Computed values

crystal; space group; method; remark; ΔEf [eV/atom]
Ge6H22N2O6P2; P21/c, No. 14; vdW-DF-C09; doubtful: it includes the strain energy of another functional's geometry; -0.52
ordered Cd0.6Hg0.4Se0.2Te0.8; R3m, No. 160; SCAN+rVV10; doubtful: it includes the strain energy of another functional's geometry; -0.34
Al2Co4CrMn; P4/mmm, No. 123; SevenNet-l3i5 (machine-learned potential); -; -0.36
Ca2Se3; P-1; LDA; -; -1.55